## hexagonal Laves phase Be2W, neutral Be vacancy (site 2 of 2), simulation box of 36 atoms
HSE06 hybrid DFT results
electronic DOS in a window of about ±0.4 eV centered on the Fermi energy: 0.204 states/eV per atom

## orthorhombic Ca5Ga2Al [#69]
HISS results
electronic DOS in a window of about ±0.4 eV centered on the Fermi energy: 0.507 states/eV per atom

## TiMo5IrAg [Pmm2], Mg substituting for Ag, 1 in 4
TM results
electronic DOS in a window of about ±0.4 eV centered on the Fermi energy: 0.977 states/eV per atom

## tetragonal WRhPtNi [#119]
r2SCAN+rVV10 results
electronic DOS in a window of about ±0.4 eV centered on the Fermi energy: 0.682 states/eV per atom

## MnRh [Pm-3m]
DFT-LDA results
electronic DOS in a window of about ±0.4 eV centered on the Fermi energy: 0.873 states/eV per atom
spin polarization near the Fermi level: 54.47 %
largest single-site spin moment (m_max): 3.241 μB
observed: MnRh (tetragonal CuAu (L1_0) type, P4/mmm): ordered moment 2.3 μB (for Mn, 77 K, neutron diffraction)

## tetragonal Hf2TiGe2 [#127], neutral N at an interstitial site, simulation box of 30 atoms
optB88-vdW results
electronic DOS in a window of about ±0.4 eV centered on the Fermi energy: 0.642 states/eV per atom

## tetragonal Ca2Au3InAl4 [#115], neutral N at an interstitial site, simulation box of 30 atoms
DFT (PBEsol) results
electronic DOS in a window of about ±0.4 eV centered on the Fermi energy: 0.407 states/eV per atom

## tetragonal IrRh6Zn [#123], Cu on the Rh site (next to 4 Ir and 8 Rh), 1-in-24 replacement
DFT-LDA results
electronic DOS in a window of about ±0.4 eV centered on the Fermi energy: 1.045 states/eV per atom

## orthorhombic Nb5B2As [#69], neutral N at an interstitial site, simulation box of 32 atoms
HSE06 hybrid DFT results
electronic DOS in a window of about ±0.4 eV centered on the Fermi energy: 0.238 states/eV per atom

## Sr3ScTi2O9 [P-3m1], neutral Sr vacancy (site 2 of 2), 30-atom cell
DFT (PBEsol) results
electronic DOS in a window of about ±0.4 eV centered on the Fermi energy: 0.601 states/eV per atom

## Ba2Au [I41/amd], Pt substituting for Au, 1 in 8
SG4 results
electronic DOS in a window of about ±0.4 eV centered on the Fermi energy: 0.819 states/eV per atom

## Ta4WTe10 [Cm], neutral Te vacancy (site 2 of 10), 45-atom cell
rev-vdW-DF2 results
electronic DOS in a window of about ±0.4 eV centered on the Fermi energy: 0.536 states/eV per atom

## tetragonal Pd2Cu [#139]
DFT-LDA results
electronic DOS in a window of about ±0.4 eV centered on the Fermi energy: 1.183 states/eV per atom

## Nb5WC3 [P3m1], neutral C interstitial, 36-atom cell
r2SCAN meta-GGA results
electronic DOS in a window of about ±0.4 eV centered on the Fermi energy: 0.344 states/eV per atom

## cubic TaNbWMo [#216], neutral Ta vacancy, simulation box of 32 atoms
DFT (PBEsol) results
electronic DOS in a window of about ±0.4 eV centered on the Fermi energy: 0.753 states/eV per atom

## Mg4NiCu [P4/mcc]
r2SCAN+rVV10 results
electronic DOS in a window of about ±0.4 eV centered on the Fermi energy: 0.375 states/eV per atom

## tetragonal MnNiN2 [#122], Mg on the Ni site, 1-in-8 replacement
DFT (PBEsol) results
electronic DOS in a window of about ±0.4 eV centered on the Fermi energy: 0.680 states/eV per atom

## trigonal Rh2Pd [#164], neutral Pd vacancy, simulation box of 27 atoms
HSE06 hybrid DFT results
electronic DOS in a window of about ±0.4 eV centered on the Fermi energy: 1.059 states/eV per atom

## trigonal Ti3Mn8Al [#156], Zr on the Ti site (next to 3 Al, 12 Mn and 1 Ti), 1-in-9 replacement
EV93 results
electronic DOS in a window of about ±0.4 eV centered on the Fermi energy: 1.139 states/eV per atom

## Zr2Nb2CN [P4mm]
DFT-LDA results
electronic DOS in a window of about ±0.4 eV centered on the Fermi energy: 0.745 states/eV per atom

## tetragonal Ti2NbMo5 [#139]
r2SCAN meta-GGA results
electronic DOS in a window of about ±0.4 eV centered on the Fermi energy: 0.988 states/eV per atom

## Fe5NiB6 [Amm2]
r2SCAN meta-GGA results
electronic DOS in a window of about ±0.4 eV centered on the Fermi energy: 0.446 states/eV per atom
spin polarization near the Fermi level: -40.00 %
largest single-site spin moment (m_max): 2.115 μB

## orthorhombic Ba2CuO3 [#71], N on the O site (next to 1 Cu), with 16.7% nitrogen
optB88-vdW+U results
electronic DOS in a window of about ±0.4 eV centered on the Fermi energy: 0.294 states/eV per atom

## tetragonal Ta4MoCr [#123]
DFT-LDA results
electronic DOS in a window of about ±0.4 eV centered on the Fermi energy: 1.033 states/eV per atom